Simulation summary

gaseous Sc(allyl)3, name: tris(allyl)scandium / ωB97M-V//ωB97X-D3(BJ) / C 2p contribution to the hole orbital after ionisation without geometry relaxation: 95 % / √⟨r²⟩ of the orbital emptied upon vertical ionization: 2.5 Å